DFT results

Compound; System; Method; Remark; Result
ABC-type thermal ALD of Ir on Ir(111) (A = IrCl3, B = O2, C = NH3); doses: 10 Pa for 2 s then 100 Pa for 10 s then 100 Pa for 10 s, with 5 s purges; a mean-field microkinetic model on r2SCAN+rVV10//rev-vdW-DF2 (worse than guessing on published processes); "this model missed its lab check; unlimited, CVD-like growth from an endless supply of gas"; "net Ir GPC at 300 °C 3.8 atoms/nm²; net Ir GPC at 400 °C 92 atoms/nm²"
IrH(PF3)4/SiHCl3/H2 thermal ALD process for IrSi on Si-terminated IrSi(011) (b < a < c); doses: 10 Pa for 2 s then 100 Pa for 10 s then 100 Pa for 10 s, with 5 s purges; a mean-field microkinetic model on rev-vdW-DF2 (worse than guessing on published processes); "this model missed its lab check; growth from the precursor alone may be false; some by-products' volatility is assumed; saturation is unsure, as dense layers rebuild the surface; no growth of IrSi; that may be false, as this functional puts deposition too far uphill"; "net Ir GPC at 400 °C 0.021 atoms/nm²; net Si GPC at 400 °C 0.021 atoms/nm²"